1. Si0.5Ge0.5(100), with OH on each dimer's Si and H on its Ge, on alternate sides of the row, etch step (*Ge)(*GeH)(*Si)Si(OH) + HCl(g) → (*Ge)(*GeH)(*Si)SiCl + H2O(g) (HCl replacing OH), at the Si that starts bonded to O at 1.66, Si at 2.36, Ge at 2.40 and Ge at 2.47 Å, whose 1.66 Å bond breaks, 1.22 nm² cell: r2SCAN+rVV10 (remark: one random arrangement of the alloy) length of the new Si-Cl bond in the product 2.08 Å
2. C substituting for S beside an empty S site in the other S sublayer of an unsupported 2H-WS<sub>2</sub> monolayer: dielectric-dependent range-separated hybrid r2SCAN most stable charge with Fermi level in mid gap 0.00 e, highest stable charge 1 e, lowest stable charge -1 e
3. [Cu(CO<sub>3</sub>)(H<sub>2</sub>O)<sub>4</sub>] (solvent: water), distorted octahedral, doublet, ligand bound by 2 O; ligand, in any protonation state: carbonate: B3LYP-D4/C-PCM with no outer waters shortest bond length from Cu to the ligand's O 1.994 Å, longest bond length from Cu to the ligand's O 2.003 Å, shortest bond length from Cu to water 2.055 Å, longest bond length from Cu to water 2.418 Å
4. amorphous InGaZnO4 of low density (5.24 g/cm³), O atom (bonded to 3 In at 2.04 to 2.15 Å), defect-free, quenched sample 8: LAK on r2SCAN geometries (remark: such values missed their lab check; a learned potential made the glass) quadrupole coupling C_Q of ¹⁷O 4.71 MHz